Crystal, Space group, Method, "Absorption cross section per particle volume (C_abs/V) for a small sphere immersed in water, 400 to 700 nm [μm²/μm³]", "Absorption cross section per particle volume (C_abs/V) for a small sphere immersed in water, 700 to 1350 nm [μm²/μm³]"
Mg5PdZn4, P4/mmm, DFT (r2SCAN), 10, 1.3
Sr2Ni4InGe3, P-4m2, DFT (r2SCAN), 28, 6.0
SrCeTi2O6, I-42m, r2SCAN+U, 2.3, 12
LiRh3Si2, P-3m1, DFT (r2SCAN), 14, 6.9